Calculations on Au2Hg2Sc2TeS5 (P1, no. 1) with PET-OMAD-S (machine-learned potential) yield an average volume per atom of 24.4 A^3/atom.

With MACE-MPA-0+D3(BJ) (machine-learned potential), we obtain for CuCl3 (C2/m, no. 12) an average volume per atom of 22.1 A^3/atom.

With PET-OMAD-S (machine-learned potential), we obtain for Ti2MoCN2 (I4/mmm, no. 139) an average volume per atom of 9.6 A^3/atom.

With r2SCAN, we obtain for Al3PAs2 (I-4m2) (-0.8% biaxial strain in the (110) plane) an average volume per atom of 21.9 A^3/atom.

With r2SCAN, we obtain for Mg3Hg2SSe4 (R3m, no. 160) an average volume per atom of 26.8 A^3/atom.

Calculations on Ba6SSe3Te2 (C2/m) with r²SCAN+SOC yield an average volume per atom of 38.5 A^3/atom.

Calculations on In2CuAu (Amm2) with PET-MAD-S 1.6 (machine-learned potential) (remark: doubtful: it relaxed to a cell whose proportions differ from the given one's by over 8%) yield an average volume per atom of 19.4 A^3/atom.

With rVV10, we obtain for C2H6Zn (P21/c) (at 0.5 GPa) an average volume per atom of 9.2 A^3/atom.